BaSrAgBi [F-43m] was studied in PBEsol, where its volume equals 33 Å³ per atom.
HfSn3S7Se [R3m] was studied in PBEsol, where its formation energy equals -0.7 eV per atom.
2H delafossite CuAlO2 was studied in WC, where its calculated band gap equals 1.9 eV.
Pd2Ag2Al [I4/mmm] was studied in r2SCAN+D3(BJ), where its volume equals 15 Å³ per atom.
Within TASK, BaTa2O6 [P-31m] (under biaxial strain of +1.5% in the (11-20) plane) is found to have a calculated smallest direct gap of 5.627 eV. In the lab, unstrained BaTa2O6 (tetragonal, P4/mbm) shows a band gap of 3.8 eV.
Within HSE06, SrCaMn4Ge4 [Cmmm] is found to have a formation energy of -0.4 eV per atom.
Within PBEsol, Hf2TiRh9 [P-3m1] is found to have a volume of 14 Å³ per atom.
Within PBEsol, GaVO4 [Cmcm] (using the AlVO4 cell parameters) is found to have a calculated band gap of 3.2 eV.
Within LDA, MgCd2S2Se [P1] (remark: doubtful: it includes the strain energy of another functional's geometry) is found to have a formation energy of -0.8 eV per atom.
Within r²SCAN, antiperovskite Sr3NSb [Pm-3m] is found to have a volume of 28 Å³ per atom.
HgIn2Se2 [R-3m] was studied in r²SCAN, where its calculated band gap equals 1.0 eV.
RbPbH2 [C2] was studied in MACE-MPA-0 (machine-learned potential), where its formation energy equals -0.1 eV per atom.